{"compound": "B20 PtAl", "system": "neutral Al-on-Pt antisite defect (AlPt), Al-rich environment, 32 atoms per supercell", "method": "MACE-MPA-0 (machine-learned potential)", "ΔEf [eV]": 0.07}
{"compound": "Ta3Nb4VN8", "space_group": "Cm", "system": "neutral Nb vacancy (Vac_Nb) (site 3 of 4), 32-atom simulation cell, with respect to the elemental phases", "method": "DFT (PBEsol)", "ΔEf [eV]": 3.69}
{"compound": "CrB-type NiB", "system": "neutral Ni vacancy (VNi), B-rich environment, 24 atoms per supercell", "method": "rev-vdW-DF2", "remark": "doubtful: it includes the strain energy of another functional's geometry", "ΔEf [eV]": 1.12}
{"compound": "In2GaTe3", "space_group": "P-3m1", "system": "neutral N interstitial (N_i), 24-atom simulation cell, with respect to the elemental phases", "method": "DFT (r2SCAN)", "ΔEf [eV]": 1.84}